| formula | space group | case | functional | result |
|---|---|---|---|---|
| Sr2Mn4PbSi3 | Amm2 | - | BEEF-vdW | electronic density of states near the Fermi level (within about 0.2 eV) 0.476 states/eV per atom; spin polarisation of the electronic states near the Fermi level 6.46 %; maximum local spin moment 2.106 μB |
| LiNbO3-type ZnSnO3 | R3c | (11-20) in-plane biaxial strain of +0.75% | PET-OMat-S (machine-learned potential) | strain energy Es 1.086 meV atom⁻¹; mean in-plane stress (negative in compression) 1.938 GPa |